Calculated properties

Q: What does HSE06@PBE give for CaTe (F-43m)?
A: The theoretical smallest direct gap is 3.881 eV.

Task: estimate the HSE06@PBE result for AgReO4 (I41/a, #88).
Answer: theoretical smallest direct gap 3.917 eV